Calculations on La2FeAlO6 [R-3] (+2.4% uniaxial strain along [1-100]) with DFT (PBEsol) (remark: doubtful: the cells may be in different spin or electronic states, so their differences needn't come from the stated change) yield a volume of 11.5 Å³/atom.

Calculations on a sheet of Zr2Se3S (-3% biaxial strain in its plane) with MS2 yield an electron affinity of 5.32 eV.

With PET-OMAD-S (machine-learned potential), we obtain for MgTlH3 [Pm-3m, #221] (+1% biaxial strain in the (110) plane) an energy relative to the unstrained cell of 0.579 meV/atom and a mean in-plane stress, positive in tension of 0.734 GPa.

With MACE-MPA-0 (machine-learned potential), we obtain for Ge2SbAlTe5 [P3m1, #156] (remark: doubtful: it includes the strain energy of another functional's geometry) a formation energy of -0.19 eV/atom.